First-principles data

| Compound | Case | Theory | Remark | Result |
|---|---|---|---|---|
| polar Pca2_1 Hf0.5Zr0.5O2(001) slab between the N faces of two TiN(111) electrodes shorted together | 8 cation planes thick, ordered alloy, rock-salt TiN strained to fit the film, abrupt single-domain model, polarization counted from cubic fluorite, at the interface that the polarization points away from | r²SCAN+rVV10 | not checked against measurements; an electrode reconstructed | film–electrode spacing, measured from the outermost cations to the first electrode plane 3.66 Å; out-of-plane buckling of the electrode's atomic layer adjacent to the film 0.26 Å; areal Bader charge density of the nearer half of the electrode 2.69 e/nm²; average net charge on the film's outermost oxygen atoms from Bader analysis -1.28 e; furthest extent of the film's oxygen beyond its last cation layer towards the electrode 1.37 Å |
| wurtzite-structured ZnO(0001) thin film with cobalt (0001) top and bottom electrodes shorted together | 8 cation planes thick, hcp Co strained to fit the film, abrupt single-domain model, at the interface that the polarization points toward | r²SCAN+rVV10 | not checked against measurements; an electrode reconstructed | film–electrode spacing, measured from the outermost cations to the first electrode plane 2.30 Å; out-of-plane buckling of the electrode's atomic layer adjacent to the film 0.18 Å; areal Bader charge density of the nearer half of the electrode -0.86 e/nm²; mean magnetic moment in the electrode's first plane 1.84 μB; average net charge on the film's outermost oxygen atoms from Bader analysis -1.24 e; furthest extent of the film's oxygen beyond its last cation layer towards the electrode -0.70 Å |